Simulation summary

compound & system & functional & remark & ¹¹⁵In quadrupolar coupling constant C_Q [MHz] \\
\hline
InGaZnO4 in a low-density amorphous state at 5.53 g/cm³ & In atom (bonded to 6 O; 3.60 Å from the defect) at an O vacancy holding two H (charge +2; as one H on metal and a hydroxyl; the missing O was bonded to 2 In and 1 Zn; nearest metals In at 2.1 Å, In at 2.1 Å, Zn at 2.6 Å, Zn at 3.6 Å and Zn at 3.6 Å) & LAK on r2SCAN geometries & such values missed their lab check, which had only other elements; a learned potential made the glass & -159 \\